Calculated properties

Cu2MgIn2S5 in Cm; a photovoltaic cell's simulation (drift-diffusion, with HSE06's gap and AMSET on r²SCAN's bands); PCE under a 450 nm laser 24.6 %; J–V curve fill factor at a laser wavelength of 450 nm 81 %; short-circuit responsivity under a 450 nm laser 360 mA/W; V_oc under 450 nm laser irradiation 0.84 V